First-principles data

Ge$_{2}$Bi$_{2}$S$_{5}$ [P$\bar{3}$m1] / LDA / volume: 21.8 Å³/atom
Mg$_{2}$Cd$_{3}$S$_{5}$ [R3m], +0.75% biaxial strain parallel to (0001) / PBEsol / volume: 24.0 Å³/atom